Computed values

ScZrF6 (Fm-3m, cubic); DFT-LDA; average volume per atom 16.6 Å^3/atom
La2NiCu3 (Pmm2, orthorhombic); DFT (PBEsol); average volume per atom 19.4 Å^3/atom
HfSiC2 (Pmc21, orthorhombic); vdW-DF3-opt2; average volume per atom 12.7 Å^3/atom
Be5Pt (F-43m, cubic), shear strain of +3.38% between the [001] and [110] directions; SevenNet-l3i5 (machine-learned potential); E(ε) − E(0) 2.783 meV/atom; shear stress τ 2.961 GPa
PbCdSTe (R3m, rhombohedral); DFT (PBEsol); theoretical density 6.354 g cm⁻³; nearest-neighbor distance averaged over all atoms 2.687 Å; lattice parameter a 4.807 Å; lattice parameter c 18.78 Å; mean distance between the lead site and the 4 closest atoms 2.843 Å
TaMnIrAl (F-43m, cubic), under uniaxial strain of +0.75% in the [111] direction; MACE-MPA-0 (machine-learned potential) (remark: without LO-TO splitting); ω_max(Γ) 295 1/cm
TaMo3 (Immm, orthorhombic); DFT (PBEsol); average volume per atom 15.8 Å^3/atom
Zr2RuIn (P4/mmm, tetragonal), 8 GPa; HSE06 hybrid DFT; D(E) averaged from about 0.2 eV below to about 0.2 eV above EF 0.564 states/eV per atom; avg. Fermi velocity vF 3.525 10⁵ m/s